DFT (r2SCAN) run on Zr2TiPd3 in Cmmm finished: reflectance (450 nm) = 40 %, reflectance (550 nm) = 49 %, reflectance (633 nm) = 58 %, reflectance (650 nm) = 59 %
DFT (r2SCAN) run on Ga1 S4 Sc2 in Fd-3m finished: reflectance (450 nm) = 23 %, reflectance (550 nm) = 16 %, reflectance (633 nm) = 12 %, reflectance (650 nm) = 12 %
r2SCAN+rVV10 run on Au1 Te5 Y6 in C2/m finished: reflectance (450 nm) = 24 %, reflectance (550 nm) = 27 %, reflectance (633 nm) = 34 %, reflectance (650 nm) = 35 %
DFT (r2SCAN) run on Y6NS5 in C2/m finished: reflectance (450 nm) = 19 %, reflectance (550 nm) = 56 %, reflectance (633 nm) = 72 %, reflectance (650 nm) = 74 %
DFT (r2SCAN) run on Al2 Sr3 Zn9 in Immm finished: reflectance (450 nm) = 66 %, reflectance (550 nm) = 65 %, reflectance (633 nm) = 67 %, reflectance (650 nm) = 67 %
DFT (r2SCAN) run on CuGa in C2/m finished: reflectance (450 nm) = 72 %, reflectance (550 nm) = 69 %, reflectance (633 nm) = 66 %, reflectance (650 nm) = 66 %
DFT (r2SCAN) run on Ir1 Nb2 Ta3 in Cmmm finished: reflectance (450 nm) = 56 %, reflectance (550 nm) = 59 %, reflectance (633 nm) = 62 %, reflectance (650 nm) = 62 %
DFT (r2SCAN) run on Pd1 Sn1 Tb1 in Pnma finished: reflectance (450 nm) = 38 %, reflectance (550 nm) = 42 %, reflectance (633 nm) = 48 %, reflectance (650 nm) = 49 %
r2SCAN+rVV10 run on Bi6 La2 Sn1 in C2/m finished: reflectance (450 nm) = 61 %, reflectance (550 nm) = 62 %, reflectance (633 nm) = 63 %, reflectance (650 nm) = 63 %
DFT (r2SCAN) run on Ag4 Au2 Pd3 in C2/m finished: reflectance (450 nm) = 53 %, reflectance (550 nm) = 57 %, reflectance (633 nm) = 61 %, reflectance (650 nm) = 61 %
DFT (r2SCAN) run on Ga4 La1 Sr1 in P6/mmm finished: reflectance (450 nm) = 45 %, reflectance (550 nm) = 43 %, reflectance (633 nm) = 46 %, reflectance (650 nm) = 48 %
DFT (r2SCAN) run on Al2 Ga2 Hf3 in Immm finished: reflectance (450 nm) = 48 %, reflectance (550 nm) = 50 %, reflectance (633 nm) = 49 %, reflectance (650 nm) = 50 %
DFT (r2SCAN) run on Cd2 Li4 Pd1 Rh1 in P-4m2 finished: reflectance (450 nm) = 60 %, reflectance (550 nm) = 62 %, reflectance (633 nm) = 67 %, reflectance (650 nm) = 68 %
DFT (r2SCAN) run on Ba4 Si5 Zn3 in P-6m2 finished: reflectance (450 nm) = 41 %, reflectance (550 nm) = 34 %, reflectance (633 nm) = 37 %, reflectance (650 nm) = 38 %
DFT (r2SCAN) run on B2 Co2 La3 N3 in I4/mmm finished: reflectance (450 nm) = 36 %, reflectance (550 nm) = 41 %, reflectance (633 nm) = 42 %, reflectance (650 nm) = 42 %
DFT (r2SCAN) run on Ge1 Ni1 Rh2 in Fmmm finished: reflectance (450 nm) = 59 %, reflectance (550 nm) = 59 %, reflectance (633 nm) = 61 %, reflectance (650 nm) = 61 %
DFT (r2SCAN) run on SrPdAgZn in R3m finished: reflectance (450 nm) = 48 %, reflectance (550 nm) = 60 %, reflectance (633 nm) = 67 %, reflectance (650 nm) = 68 %
DFT (r2SCAN) run on Ag2 In1 Mg8 in C2/m finished: reflectance (450 nm) = 84 %, reflectance (550 nm) = 84 %, reflectance (633 nm) = 83 %, reflectance (650 nm) = 83 %
DFT (r2SCAN) run on Cu3 Si1 Ti2 in P6_3/mmc finished: reflectance (450 nm) = 55 %, reflectance (550 nm) = 53 %, reflectance (633 nm) = 54 %, reflectance (650 nm) = 53 %
DFT (r2SCAN) run on Ca1 Ir2 Sc1 Ti1 in I-4m2 finished: reflectance (450 nm) = 45 %, reflectance (550 nm) = 45 %, reflectance (633 nm) = 47 %, reflectance (650 nm) = 47 %
DFT (r2SCAN) run on ZrTiSbP in P-6m2 finished: reflectance (450 nm) = 48 %, reflectance (550 nm) = 47 %, reflectance (633 nm) = 47 %, reflectance (650 nm) = 47 %
DFT (r2SCAN) run on Ag3 Pt2 Sc4 in P-3m1 finished: reflectance (450 nm) = 34 %, reflectance (550 nm) = 51 %, reflectance (633 nm) = 64 %, reflectance (650 nm) = 64 %
DFT (r2SCAN) run on Ge2 Mn3 V2 in R3m finished: reflectance (450 nm) = 48 %, reflectance (550 nm) = 53 %, reflectance (633 nm) = 51 %, reflectance (650 nm) = 50 %
DFT (r2SCAN) run on LaMg2Ga2 in P4/mmm finished: reflectance (450 nm) = 53 %, reflectance (550 nm) = 53 %, reflectance (633 nm) = 63 %, reflectance (650 nm) = 65 %
DFT (r2SCAN) run on TiMnCo2Rh2Al2 in P-4m2 finished: reflectance (450 nm) = 54 %, reflectance (550 nm) = 52 %, reflectance (633 nm) = 52 %, reflectance (650 nm) = 52 %
r2SCAN+rVV10 run on Ge1 La4 P1 Se2 in P2/m finished: reflectance (450 nm) = 31 %, reflectance (550 nm) = 26 %, reflectance (633 nm) = 27 %, reflectance (650 nm) = 27 %
r2SCAN+rVV10 run on Bi2 Ca2 Rh1 in C2/m finished: reflectance (450 nm) = 39 %, reflectance (550 nm) = 40 %, reflectance (633 nm) = 39 %, reflectance (650 nm) = 39 %
DFT (r2SCAN) run on In1 Pd12 Zr3 in P4/mmm finished: reflectance (450 nm) = 66 %, reflectance (550 nm) = 64 %, reflectance (633 nm) = 61 %, reflectance (650 nm) = 60 %
DFT (r2SCAN) run on La2 O2 P2 Pd1 Rh1 in P-4m2 finished: reflectance (450 nm) = 28 %, reflectance (550 nm) = 34 %, reflectance (633 nm) = 27 %, reflectance (650 nm) = 26 %
DFT (r2SCAN) run on Ge2 Lu1 Tc4 in Cmmm finished: reflectance (450 nm) = 55 %, reflectance (550 nm) = 51 %, reflectance (633 nm) = 49 %, reflectance (650 nm) = 49 %
DFT (r2SCAN) run on Pd3 Pt4 Ta1 in I4/mmm finished: reflectance (450 nm) = 58 %, reflectance (550 nm) = 62 %, reflectance (633 nm) = 64 %, reflectance (650 nm) = 66 %
r2SCAN+rVV10 run on Co1 La4 Sb2 in I4/mmm finished: reflectance (450 nm) = 40 %, reflectance (550 nm) = 40 %, reflectance (633 nm) = 40 %, reflectance (650 nm) = 40 %